First-principles data

| Compound | Space group | System | Theory | Remark | Result |
|---|---|---|---|---|---|
| α-cristobalite SiO<sub>2</sub>(101) with single silanols (one OH per surface Si) at 4.9 per nm² | - | reaction O-Fe(C5H5)* + H2O + H2O → O-Fe(OH)* + CpH + H2O (co-reactant's ligand exchange; following O-H* + FeCp2 → O-Fe(C5H5)* + CpH; the grafted Fe is bonded to one O and one OH of the surface), periodic surface cell, 1.63 nm² | RPBE//r2SCAN+rVV10 | not checked against measurements | adsorption energy of both molecules together, before reaction, negative if bound -0.60 eV; reaction energy from separated reactants to separated products 0.10 eV; reaction energy from separated reactants to adsorbed products, before desorption -1.06 eV; total desorption energy of the two gaseous products 1.17 eV |
| gas-phase reaction WO(NH<sub>2</sub>)<sub>2</sub>F<sub>2</sub> + NH<sub>3</sub> → WO(NH<sub>2</sub>)<sub>3</sub>F + HF | - | - | transition-state theory with Eckart tunneling on ωB97M-V//ωB97X-D3(BJ) | this method missed its lab check on rates | log₁₀[k<sub>∞</sub>(100 °C)/(cm³ molec⁻¹ s⁻¹)] -19.4; log₁₀[k<sub>∞</sub>(200 °C)/(cm³ molec⁻¹ s⁻¹)] -18.2; log₁₀[k<sub>∞</sub>(300 °C)/(cm³ molec⁻¹ s⁻¹)] -17.3; log₁₀[k<sub>∞</sub>(400 °C)/(cm³ molec⁻¹ s⁻¹)] -16.7 |
| melt-quenched amorphous InGaZnO<sub>4</sub> (quench rate 3 K/ps) | - | Zn atom (bonded to 4 O; 2.15 Å from the defect) at an O vacancy (charge +2; the missing O was bonded to 2 In and 2 Zn; nearest metals Zn at 2.1 Å, In at 2.2 Å, In at 2.3 Å, Zn at 2.5 Å and Ga at 2.7 Å) | r²SCAN | such values missed their lab check; a learned potential made the glass; includes a lasting rearrangement of the glass | ⁶⁷Zn quadrupole coupling constant (C_Q) 19.6 MHz; η<sub>Q</sub> 0.40 |
| first intermediate in the aqueous cleavage of the Si-Si bond of SiH(OSiH3)2-SiH3 (a cluster model of silicon's native oxide) by water (helped by NH3) | - | 3 further explicit waters, etchant at 1 mol/L, associative path; at this point: adduct | B3LYP-D4/C-PCM | - | Si–Si distance to the leaving group 2.354 Å |
| rutile tin dioxide | P4<sub>2</sub>/mnm | yttrium replacing tin, charge +1, spin 1, about C2v symmetry, nucleus: Y with 6 O at 2.12 to 2.40 Å, part of the defect, 2.4 Å from the atom with the most spin | PBEsol on HSE06 geometries | not a gapped ground state in this method; the isotropic part lacks core polarization | ⁸⁹Y Fermi contact coupling a<sub>iso</sub> 2.92 MHz; A<sub>dip</sub>(⁸⁹Y) (A∥ = A<sub>iso</sub> + 2A_dip) -0.01 MHz |
| unpassivated germanium (100) in the p(2×2) tilted-dimer structure | - | surface Ge atom (bonded to 3 Ge, and to Zr of the adsorbate; 0.2 Å below the adsorbate-free surface's top heavy atom; one of 2 alike) beside intact adsorbed Zr(NMe2)4, at a coverage of 0.78/nm² | r2SCAN on r2SCAN+rVV10 geometries | - | Ge Bader charge (ground state) -0.22 e; atoms-in-molecules (AIM) charge on Ge with the core vacancy present and its charge counted -0.46 e |
| rhombohedral lanthanum aluminate | R-3c | nitrogen replacing oxygen next to silicon replacing aluminum, charge +4, C1 symmetry, local vibrational mode: the 4th highest of 5 found about its light atoms | r²SCAN | its lab check passed, but had no case like this | ν<sub>harm</sub>(¹⁵N) − ν<sub>harm</sub>(¹⁴N) for isotopic substitution of the defect N -9.7 cm^-1 |
| amorphous oxide with a metal composition of In:Ga:Zn = 1:2:1 | - | O atom (bonded to 1 In and 2 Ga; 3.57 Å from the defect) at an O vacancy (charge +2; the missing O was bonded to 1 In, 1 Ga and 1 Zn; nearest metals Zn at 2.4 Å, Ga at 2.8 Å, In at 2.9 Å, Ga at 3.1 Å and Ga at 3.2 Å) | LAK on r2SCAN geometries | such values missed their lab check; a learned potential made the glass | oxygen-17 quadrupolar coupling C_Q 4.09 MHz |
| bare Si0.5Ge0.5(100), with buckled dimers (p(2×2)) | - | C atom (bonded to 2 H, C and Zn; one of 2 alike) of intact adsorbed ZnEt2, coverage 0.82 per nm² | r2SCAN on r2SCAN+rVV10 geometries | one random arrangement of the alloy; at best metastable, as a reacted form is lower | C Bader charge (ground state) -0.32 e; atoms-in-molecules (AIM) charge on C with the core vacancy present and its charge counted -1.16 e; Bader electrons gained by the adsorbate upon core-hole creation (overestimates the charge transfer) 0.16 |
| baddeleyite-type hafnium oxide | - | niobium replacing hafnium next to an interstitial hydrogen atom, μ<sub>tot</sub>(q = -1) = 1 μB, μ<sub>tot</sub>(q = -2) = 2 μB, q = -1 in a metastable atomic configuration | DD-r2SCAN | the pair isn't bound at some charges; the host also self-traps holes; such values missed their lab check | vertical emission energy for recombination of a valence band hole with the defect in charge state -2 4.07 eV; vertical photoionization energy for hole emission from charge state -1 6.10 eV |
| gas-phase protolysis Sc(Me-amd)Cp2 + HCOOH → Sc(Me-amd)(HCOO)Cp + CpH | - | Me-amd: N,N'-dimethylacetamidinate | ωB97X-D3(BJ) | - | newly formed Sc–O bond distance in product 1 2.19 Å; Sc–O Mayer bond order in the first product (new bond) 0.98; charge on Sc in the first product from Hirshfeld population analysis 0.50 e; H–C internuclear separation for the new bond in the second-listed product 1.11 Å; BO_Mayer(H–C) of the new bond in product 2 0.92 |
| amorphous Ga-Zn oxide (Ga:Zn = 1:1) | - | O atom (bonded to 1 Ga and 3 Zn at 1.86 to 2.25 Å), defect-free, quenched sample 7 | r2SCAN with semicore states | such values missed their lab check; a learned potential made the glass | oxygen-17 quadrupolar coupling C_Q 2.30 MHz |